LAK on r²SCAN geometries predicts that an O atom (bonded to 3 In and 1 Zn; to 2 In and 1 Zn without the defect; 2.61 Å from the defect) at interstitial H (charge -1; as H on metal; nearest metals In at 1.8 Å, Zn at 1.9 Å, Zn at 1.9 Å, Zn at 2.3 Å and Ga at 3.2 Å) in a-InGaZnO (In:Ga:Zn = 2:1:1) (remark: such values missed their lab check; a learned potential made the glass; usually not the lowest form at this charge) has a C_Q(¹⁷O) of -1.43 MHz. LAK on r²SCAN geometries predicts that an O atom (bonded to 2 In and 1 Ga; 2.34 Å from the defect) at interstitial H (charge -1; as H on metal; nearest metals Ga at 1.6 Å, Ga at 2.1 Å, Ga at 3.1 Å, In at 3.2 Å and In at 3.2 Å) in a-InGaZnO (In:Ga:Zn = 3:1:1) (remark: such values missed their lab check; a learned potential made the glass; usually not the lowest form at this charge) has a C_Q(¹⁷O) of 5.40 MHz. r²SCAN predicts that an O atom (bonded to 1 In, 1 Ga and 1 Zn; 2.45 Å from the defect) at interstitial H (charge -1; as H on metal; nearest metals In at 2.0 Å, In at 2.1 Å, In at 2.3 Å, Zn at 2.8 Å and Ga at 3.4 Å) in a-InGaZnO (In:Ga:Zn = 5:1:3) (remark: such values missed their lab check; a learned potential made the glass; usually not the lowest form at this charge) has a C_Q(¹⁷O) of 5.53 MHz and an EFG asymmetry parameter η of 0.71. r²SCAN predicts that an O atom (bonded to 2 In, 1 Ga and 1 Zn; 2.88 Å from the defect) at an O vacancy (charge 0; the missing O was bonded to 2 In and 1 Ga; nearest metals Ga at 1.6 Å, In at 1.8 Å, In at 2.4 Å, Ga at 3.3 Å and Zn at 3.4 Å) in non-crystalline InGaZnO₄ formed by cooling at 3 kelvin per picosecond (remark: such values missed their lab check; a learned potential made the glass) has a C_Q(¹⁷O) of -2.51 MHz and an EFG asymmetry parameter η of 0.88. r²SCAN gives an O atom (bonded to 2 In and 2 Zn; 3.59 Å from the defect) at interstitial H (charge -1; as a hydroxyl; nearest metals Zn at 2.6 Å, In at 2.7 Å, In at 2.7 Å, In at 2.8 Å and Zn at 3.0 Å) in a-InGaZnO (In:Ga:Zn = 2:1:2) (remark: such values missed their lab check; a learned potential made the glass; metals trap two of the electrons, and in HSE06 such forms are almost never as stable as charge +1; includes a lasting rearrangement of the glass) a C_Q(¹⁷O) of -2.29 MHz and an EFG asymmetry parameter η of 0.66. HSE06 on r²SCAN geometries predicts that an O atom (bonded to 1 In and 3 Zn; 3.23 Å from the defect) at an O vacancy (charge 0; the missing O was bonded to 2 In and 1 Ga; nearest metals Ga at 1.5 Å, In at 1.8 Å, Zn at 3.2 Å, In at 3.3 Å and Zn at 3.4 Å) in a-InGaZnO (In:Ga:Zn = 5:1:6) (remark: such values missed their lab check; a learned potential made the glass; includes a lasting rearrangement of the glass) has a C_Q(¹⁷O) of 2.98 MHz. r²SCAN predicts that an O atom (bonded to 1 In and 2 Ga at 1.86 to 2.17 Å) in amorphous In-Ga-Zn oxide (In:Ga:Zn = 3:1:2) (defect-free, quenched sample 1) (remark: such values missed their lab check; a learned potential made the glass) has a C_Q(¹⁷O) of 6.38 MHz and an EFG asymmetry parameter η of 0.35. LAK on r²SCAN geometries predicts that an O atom (bonded to 4 In; 3.23 Å from the defect) at an O vacancy holding two H (charge 0; as two H on metals; the missing O was bonded to 4 In; nearest metals In at 2.0 Å, In at 2.1 Å, In at 2.9 Å, In at 3.2 Å and In at 3.6 Å) in amorphous In2O3 (remark: such values missed their lab check; a learned potential made the glass; the structure isn't a minimum in HSE06) has a C_Q(¹⁷O) of 2.25 MHz. LAK on r²SCAN geometries predicts that an O atom (bonded to 1 In and 2 Ga; 2.72 Å from the defect) at an O vacancy holding one H (charge -1; as H on metal; the missing O was bonded to 3 In; nearest metals In at 1.7 Å, In at 1.9 Å, In at 2.4 Å, Ga at 3.4 Å and In at 3.4 Å) in a-InGaO (In:Ga = 1:1) (remark: such values missed their lab check; a learned potential made the glass; metals trap two of the electrons, and in HSE06 such forms are almost never as stable as charge +1) has a C_Q(¹⁷O) of 4.65 MHz. HSE06 on r²SCAN geometries gives an O atom (bonded to 1 In, 1 Ga and 1 Zn; 3.02 Å from the defect) at interstitial H (charge -1; as H on metal; nearest metals Zn at 1.7 Å, Zn at 1.8 Å, Ga at 2.2 Å, Zn at 2.9 Å and Zn at 3.1 Å) in amorphous In-Ga-Zn oxide (In:Ga:Zn = 1:1:2) (remark: such values missed their lab check; a learned potential made the glass; usually not the lowest form at this charge; includes a lasting rearrangement of the glass) a C_Q(¹⁷O) of 5.50 MHz. LAK on r²SCAN geometries gives an O atom (bonded to 3 In and 1 Ga; 3.25 Å from the defect) at interstitial H (charge -1; as H on metal; nearest metals In at 1.8 Å, In at 2.2 Å, Ga at 2.3 Å, In at 2.6 Å and Ga at 3.5 Å) in amorphous In-Ga oxide (In:Ga = 2:1) (remark: such values missed their lab check; a learned potential made the glass; usually not the lowest form at this charge) a C_Q(¹⁷O) of -2.10 MHz. HSE06 on r²SCAN geometries predicts that an O atom (bonded to 1 In, 1 Ga and 1 Zn at 1.81 to 2.08 Å) in amorphous In-Ga-Zn oxide (In:Ga:Zn = 4:1:1) (defect-free, quenched sample 2) (remark: such values missed their lab check; a learned potential made the glass) has a C_Q(¹⁷O) of 5.27 MHz. LAK on r²SCAN geometries gives an O atom (bonded to 4 In; 3.84 Å from the defect) at an O vacancy (charge 0; the missing O was bonded to 2 In and 2 Zn; nearest metals In at 1.7 Å, Zn at 2.2 Å, In at 2.4 Å, Zn at 2.6 Å and Zn at 3.3 Å) in amorphous In-Zn oxide (In:Zn = 2:1) (remark: such values missed their lab check; a learned potential made the glass) a C_Q(¹⁷O) of -1.17 MHz. r²SCAN with semicore states gives an O atom (bonded to 3 Ga at 1.83 to 1.96 Å) in a-InGaZnO (In:Ga:Zn = 1:4:1) (pristine structure from quench run 2) (remark: such values missed their lab check; a learned potential made the glass) a C_Q(¹⁷O) of 5.19 MHz. HSE06 on r²SCAN geometries gives an O atom (bonded to 4 Zn; 3.06 Å from the defect) at an O vacancy holding two H (charge +2; as one H on metal and a hydroxyl; the missing O was bonded to 1 Ga and 2 Zn; nearest metals Ga at 1.8 Å, Zn at 1.9 Å, Zn at 2.9 Å, Ga at 3.3 Å and Zn at 3.4 Å) in a-InGaZnO (In:Ga:Zn = 1:1:4) (remark: such values missed their lab check; a learned potential made the glass) a C_Q(¹⁷O) of -2.64 MHz. r²SCAN gives an O atom (bonded to 1 In and 2 Ga at 1.85 to 2.10 Å) (the lower in coupling of 2 such) in amorphous In-Ga-Zn oxide (In:Ga:Zn = 1:2:1) (defect-free, quenched sample 2) (remark: such values missed their lab check; a learned potential made the glass) a C_Q(¹⁷O) of 4.32 MHz and an EFG asymmetry parameter η of 0.08. r²SCAN predicts that an O atom (bonded to 2 In and 2 Zn; 3.04 Å from the defect) at an O vacancy (charge 0; the missing O was bonded to 4 Zn; nearest metals Zn at 1.6 Å, Zn at 1.7 Å, Zn at 1.8 Å, Zn at 1.9 Å and Zn at 2.7 Å) in a-InGaZnO (In:Ga:Zn = 1:3:6) (remark: such values missed their lab check; a learned potential made the glass) has a C_Q(¹⁷O) of 1.54 MHz and an EFG asymmetry parameter η of 0.69. r²SCAN predicts that an O atom (bonded to 1 In and 2 Ga; 3.77 Å from the defect) at interstitial H (charge -1; as H on metal; nearest metals Ga at 1.6 Å, Zn at 1.8 Å, Ga at 3.0 Å, Ga at 3.3 Å and Zn at 3.4 Å) in amorphous In-Ga-Zn oxide (In:Ga:Zn = 1:3:2) (remark: such values missed their lab check; a learned potential made the glass; usually not the lowest form at this charge) has a C_Q(¹⁷O) of 5.14 MHz and an EFG asymmetry parameter η of 0.53. HSE06 on r²SCAN geometries gives an O atom (bonded to 1 In and 3 Zn; to 4 Zn without the defect; 2.11 Å from the defect) at an O vacancy (charge +2; the missing O was bonded to 2 In and 2 Zn; nearest metals In at 1.8 Å, Zn at 2.2 Å, Zn at 2.5 Å, In at 2.9 Å and Zn at 3.2 Å) in a-InZnO (In:Zn = 1:5) (remark: such values missed their lab check; a learned potential made the glass) a C_Q(¹⁷O) of -3.66 MHz. r²SCAN gives an O atom (bonded to 3 Ga at 1.83 to 2.02 Å) in amorphous In-Ga oxide (In:Ga = 1:2) (defect-free, quenched sample 2) (remark: such values missed their lab check; a learned potential made the glass) a C_Q(¹⁷O) of -6.00 MHz and an EFG asymmetry parameter η of 0.80. HSE06 on r²SCAN geometries gives an O atom (bonded to 2 In and 2 Zn; 3.10 Å from the defect) at interstitial H (charge -1; as H on metal; nearest metals Zn at 1.7 Å, In at 1.8 Å, Zn at 2.5 Å, In at 2.8 Å and Zn at 3.3 Å) in a-InZnO (In:Zn = 1:1) (remark: such values missed their lab check; a learned potential made the glass; usually not the lowest form at this charge) a C_Q(¹⁷O) of -2.06 MHz. LAK on r²SCAN geometries gives an O atom (bonded to 4 Zn; 3.14 Å from the defect) at interstitial H (charge -1; as a hydroxyl; nearest metals Zn at 2.3 Å, Zn at 2.4 Å, Zn at 2.5 Å, Zn at 2.7 Å and Zn at 2.9 Å) in a-InZnO (In:Zn = 1:3) (remark: such values missed their lab check; a learned potential made the glass; it may ionize in a larger cell; metals trap two of the electrons, and in HSE06 such forms are almost never as stable as charge +1; includes a lasting rearrangement of the glass) a C_Q(¹⁷O) of -3.10 MHz. LAK on r²SCAN geometries gives an O atom (neighbours Ga at 1.88 Å (which has 4 O), In at 2.09 Å (5 O), In at 2.18 Å (5 O), In at 2.58 Å (6 O); 2.48 Å from the defect) at an O vacancy (charge +2; the missing O was bonded to 3 In; nearest metals In at 2.3 Å, In at 2.3 Å, In at 2.5 Å, In at 3.1 Å and In at 3.2 Å) in a-InGaZnO (In:Ga:Zn = 10:1:1) (remark: such values missed their lab check; a learned potential made the glass) a C_Q(¹⁷O) of 3.10 MHz and an EFG asymmetry parameter η of 0.49. r²SCAN with semicore states gives an O atom (bonded to 2 In, 1 Ga and 1 Zn at 1.83 to 2.47 Å) in amorphous In-Ga-Zn oxide (In:Ga:Zn = 2:2:1) (defect-free, quenched sample 8) (remark: such values missed their lab check; a learned potential made the glass) a C_Q(¹⁷O) of 4.12 MHz.